Calculated properties

formula	symmetry	case	method	directional harmonic mean hole mass ⟨1/mh*⟩⁻¹ [mₑ]	elastic strain energy [meV atom⁻¹]	shear stress [GPa]
ordered AlP0.75As0.25	R3m	+4.5% shear strain between [1-100] and [0001]	r2SCAN+D3(BJ)	0.366	6.024	2.087